Compound, Space group, Case, Functional, Remark, Result
Rh7Co, "Fm-3m, No. 225", "neutral Co vacancy, 32 atoms per supercell", DFT-HSE06, not the ground state; doubtful, net spin moment of the cell 13.03 μB
Ca4NiO6, R-3c, "Sc substituting for Ca (8-fold site), 6.25% Sc", r²SCAN+rVV10, -, net spin moment of the cell 1 μB; largest spin moment on one atom 0.489 μB